With PBEsol, we obtain for the (100) surface of Pt4NiCu5 [C2/m] (13.0 Å film) a magnetic moment of 0.12 μB/atom.

With HSE06, we obtain for a (110)-oriented surface of MnCu₂In [Fm3̄m] (6.5 Å film) a magnetic moment of 1.12 μB/atom.

Calculations on MnCoPd2Ni6 [C2] with BEEF-vdW yield a magnetic moment of 0.95 μB/atom.

Calculations on a (110)-oriented surface of CoPtNi₂Al₂ [P4mm] (8.0 Å film) with SOGGA yield a magnetic moment of 0.22 μB/atom.

Calculations on Fe5GaAl4 [P4/mmm] with PBEsol (remark: doubtful) yield a magnetic moment of 0.36 μB/atom.

With PBEsol, we obtain for a (110)-oriented slab of TiPt₂Al (about 8 Å thick, with In for the outermost Al) a magnetic moment of 0.04 μB/atom.

With HISS, we obtain for a (112̄0)-oriented surface of AuCoO₂ [R3̄m] (7.2 Å film) a magnetic moment of 0.40 μB/atom.

With HSE06, we obtain for a sheet of InSnCrF6 [P3] (1 layer) a magnetic moment of 0.33 μB/atom.

Calculations on a (101)-oriented slab of Fe₄CoSi (about 11 Å thick (on the ordered crystal's own axes), with Ni for the outermost Fe) with r2SCAN yield a magnetic moment of 1.63 μB/atom.

With vdW-DF2, we obtain for the (10-11) surface of Co2NiCu2 [R-3m] (4.3 Å film) a magnetic moment of 0.85 μB/atom.

Calculations on K2MnI5 [I4mm] with HSE06 yield a magnetic moment of 0.50 μB/atom.

With HISS, we obtain for the (001) surface of MnPt2Zn8 [Immm] (10.5 Å film) (remark: not the ground state) a magnetic moment of 0.34 μB/atom.